Calculated properties

Within PBEsol on r²SCAN+rVV10 geometries, a substrate-free HfO₂ film 5 cation layers thick, cut parallel to the (010) plane of the antipolar Pbca crystal (indices based on a 10.0 × 5.2 × 5.0 Å unit cell, bare surfaces) (remark: not checked against measurements) is found to have a γ_surf (mean of both faces) of 1.82 J m⁻², an energy measured from that of the bulk P21/c monoclinic structure of 612.4 meV per cation, an E(parent bulk) − E(monoclinic P21/c bulk) of 42.3 meV per cation and an absolute vacuum-level difference between the two surfaces of 0.00 eV.